DFT results

## Nb₂AlB₆ (112̄2) surface [P6/mmm, No. 191]
DFT (r2SCAN) results
surface energy γ: 2.05 J m⁻²